compound  space group  theory  reflectance (450 nm) [%]  reflectance (550 nm) [%]  reflectance (633 nm) [%]  reflectance (650 nm) [%]
cubic Ca3Ni6Zn2  Im-3m, cubic  r²SCAN  58  59  56  57